compound & system & functional & remark & result \\
\hline
a-SiO$_{2}$, 1.4 free OH per square nanometre & ligand transfer O* + SO2Cl2 → O-SO2Cl* + Cl*, which hands Cl to a top Si atom (originally bonded to 4 O), simulation cell with a 1.45 nm² cross-section parallel to the surface & HSE06-D3(BJ)//r2SCAN+rVV10 & not checked against measurements; one patch of a glass that a learned potential made; the site is in a strained three-membered ring; the surface is metastable, as it has a lower form & adsorption energy of the reactant in the initial state, negative when bound -0.71 eV; ΔE$_{rxn}$ (separated reactants → product) -1.67 eV; ΔE$_{rxn}$ (separated reactants → product, most favourable site found) -1.83 eV \\
H-passivated Si(001)-2×1 & reaction SnCl2(g) + H* → SnHCl2* (insertion in a surface bond) at a surface Si atom, calculated in a cell of 2.36 square nanometers & HSE06-D3(BJ)//r2SCAN+rVV10 & not checked against measurements & pre-reaction adsorption energy (negative = energetically favorable) -0.79 eV; product energy relative to the isolated reactants -0.69 eV \\